{"compound": "CaPtGe", "space_group": "Pnma", "system": "r2SCAN structure, axes b < a < c", "method": "LAK + Boltzmann transport with a constant mean free path", "remark": "the same calculation in r2SCAN missed its lab check", "apparent carrier concentration from the magnitude of the mean Hall coefficient at 295 K [×10²² cm⁻³]": 11.7, "μ_Hall/ℓ (T = 295 K, MFP ℓ in nm) [cm²/(V s)]": 0.304}
{"compound": "β-Ni3Sb", "space_group": "Fm-3m", "system": "r2SCAN structure", "method": "r2SCAN + Boltzmann transport with a constant mean free path", "remark": "this method missed its lab check; the lattice has imaginary phonons at 295 K in one or more functionals; the bands' parts of the mean Hall coefficient nearly cancel, so unequal scattering could change even its sign", "apparent carrier concentration from the magnitude of the mean Hall coefficient at 295 K [×10²² cm⁻³]": 46.0, "μ_Hall/ℓ (T = 295 K, MFP ℓ in nm) [cm²/(V s)]": 0.200}
{"compound": "Zr3Al4C6", "space_group": "R-3m", "system": "r2SCAN structure", "method": "LAK + Boltzmann transport with a constant mean free path", "remark": "the same calculation in r2SCAN missed its lab check; may not be converged; so anisotropic that a polycrystal's value can lie far from the mean", "apparent carrier concentration from the magnitude of the mean Hall coefficient at 295 K [×10²² cm⁻³]": 0.593, "μ_Hall/ℓ (T = 295 K, MFP ℓ in nm) [cm²/(V s)]": 2.63}
{"compound": "C14 Laves phase CsNa2", "space_group": "P63/mmc", "system": "r2SCAN structure", "method": "HSE06 + Boltzmann transport with a constant mean free path", "remark": "the same calculation in r2SCAN missed its lab check", "apparent carrier concentration from the magnitude of the mean Hall coefficient at 295 K [×10²² cm⁻³]": 0.857, "μ_Hall/ℓ (T = 295 K, MFP ℓ in nm) [cm²/(V s)]": 2.03}